| Formula | Symmetry | Method | Remark | Result |
|---|---|---|---|---|
| CsCdAuSe2 | Cmme | r2SCAN+rVV10 | - | EFG Vzz (Cs) 1.48 ×10²¹ V/m²; electric field gradient asymmetry η at the cesium nucleus 0.90; magnitude of the Cs quadrupole coupling constant 0.123 MHz; highest-frequency Cs NQR line 0.024 MHz; EFG Vzz (Cd) 4.95 ×10²¹ V/m²; electric field gradient asymmetry η at the cadmium nucleus 0.29 |
| AuGaCr4S8 | F-43m | r2SCAN | - | G 40.0 GPa; E-modulus 105 GPa; lateral contraction ratio ν 0.32; mass density 4.75 g/cm^3; bulk modulus under hydrostatic loading 95.8 GPa; universal anisotropy index A^U 0.10 |
| BaIn2UBr8 | P2/m | HSE06 | - | size of the largest magnetic moment inside any uranium atomic sphere 1.94 μ_B |
| Ga4BiSb2Te | I-42m | r2SCAN+rVV10 | - | plasma frequency 3.48 eV; root mean square (RMS) electron velocity on the Fermi surface 6.40 ×10⁵ m/s; ρ0 × λ 28.6 ×10⁻¹⁶ Ω m²; minimum plasma energy ħω_p 3.08 eV; ħω_p (max) 3.67 eV; figure of merit ρλ along the optimal transport axis 26.9 ×10⁻¹⁶ Ω m² |
| Ba2Ag6AuZn | C2/m | r2SCAN | - | Fermi-level density of states g(EF) in the presence of SOC 0.46 per eV per atom |
| Rb3CuTe2 | R-3c | r2SCAN+rVV10 | - | E(VB) − E(VB−1) 0.00 eV |
| Ca2GaTcO6 | P21/c | r2SCAN | - | heat of formation -2.46 eV atom⁻¹ |
| Ca2Cu2US5 | C2/m | r2SCAN | - | heat of formation -1.60 eV atom⁻¹ |
| Ag8Sb5As3S16 | P1 | r2SCAN | - | shortest As–S bond length 2.25 Å; shortest Sb–S bond length 2.45 Å; shortest Ag–S bond length 2.57 Å |
| TlLaTiO4 | P4/nmm | r2SCAN+rVV10 | - | 6s orbital population per Tl atom (occupied states) 1.7; mean energy of the filled thallium 6s states measured from the valence band edge -3.45 eV; 6p orbital population per Tl atom (occupied states) 0.7; mean energy of the filled thallium 6p states measured from the valence band edge -3.40 eV; 5d orbital population per La atom (occupied states) 1.2; mean energy of the filled lanthanum 5d states measured from the valence band edge -2.31 eV |
| Hf6NiTe2 | P-62m | r2SCAN | - | interband contribution to ε2 at 0.5 eV 39; interband contribution to ε2 at 0.75 eV 48; interband contribution to ε2 at 1 eV 34; interband contribution to ε2 at 1.25 eV 31; interband contribution to ε2 at 1.5 eV 32; interband contribution to ε2 at 2 eV 17 |
| Sr2CaGa2 | R-3m | r2SCAN | - | electronic DOS at the Fermi energy 0.49 per eV per atom |
| Y3IrPd2 | Cmmm | r2SCAN | metallic, and in good metals electrons carry most of the heat | B/G ratio 2.88; vl 4.22 km/s; transverse acoustic velocity 2.05 km/s; mean sound speed 2.31 km/s; Debye temperature θD 249 K; amorphous limit of the lattice thermal conductivity 0.61 W/mK |
| TiTe5 | Cm | r2SCAN+rVV10 | - | energy above the convex hull 42 meV/atom; E_coh 3.28 eV atom⁻¹; mass density 6.16 g/cm^3; formation energy per atom including spin-orbit coupling -0.368 eV atom⁻¹ |
| CsO3 | P21/c | r2SCAN | - | band gap pressure coefficient 0.0 meV/GPa; theoretical band-gap deformation potential dE_g/d ln V 0.00 eV; theoretical V(∂Eg^dir/∂V) -0.08 eV; d ln μ/d ln V of the magnetic moment μ 0.07; bulk modulus under hydrostatic loading 15.2 GPa |
| BaLa2S4 | I-42d | r2SCAN+rVV10 | - | mean energy of the filled sulfur 3p states measured from the valence band edge -1.66 eV |
| KCuScSe3 | P21/m | r2SCAN+rVV10 | - | occupied Se 4p band centre relative to EF -2.17 eV |
| V4CuGaC2 | P-6m2 | r2SCAN | - | maximum ρλ over the transport axes 42.3 ×10⁻¹⁶ Ω m² |
| MnCr2Te4 | Fd-3m | r2SCAN+rVV10 | - | plasma frequency 0.41 eV; root mean square (RMS) electron velocity on the Fermi surface 1.60 ×10⁵ m/s; ρ0 × λ 514 ×10⁻¹⁶ Ω m²; spin polarisation of the current 100 % |
| Bi6Ti3MoO18 | P1 | r2SCAN | - | hole eff. mass (a direction) 3.2 m0; mh* along b 7.3 m0 |
| Cs2UI4F2 | C2/m | r2SCAN+U | - | net spin moment 0.22 Bohr magnetons per atom |
| CaCoTa2N4 | Cmcm | r2SCAN | - | maximum ρλ over the transport axes 960 ×10⁻¹⁶ Ω m² |
| CsHBrF | Pm | r2SCAN + spin-orbit coupling | - | Eg (r2SCAN+SOC) 4.99 eV |
| KC6OF5·2H2O | C2/c | r2SCAN+rVV10 | - | hole eff. mass (4° from bc-plane normal) 1.8 m0; mh* along b 8.2 m0 |